DFT results

We ran DFT (r2SCAN) on InSeCl in Pmmn (carriers: electrons, per-atom: 0.05) and found that its superconducting temperature with 0.05 electrons per atom in r2SCAN is 7.5 K, its superconducting temperature by anisotropic theory with 0.05 electrons per atom in r2SCAN is 7.8 K, its electron-phonon coupling λ with 0.05 electrons per atom in r2SCAN is 1.04 and its logarithmic mean energy of the phonons that couple with 0.05 electrons per atom in r2SCAN is 8.3 meV.

When 1T-platinum disulphide (carriers: electrons, per-atom: 0.05) is calculated with DFT (r2SCAN), the superconducting temperature with 0.05 electrons per atom in r2SCAN is 4.8 K, the superconducting temperature by anisotropic theory with 0.05 electrons per atom in r2SCAN is 4.9 K, the electron-phonon coupling λ with 0.05 electrons per atom in r2SCAN is 0.57 and the logarithmic mean energy of the phonons that couple with 0.05 electrons per atom in r2SCAN is 23.6 meV.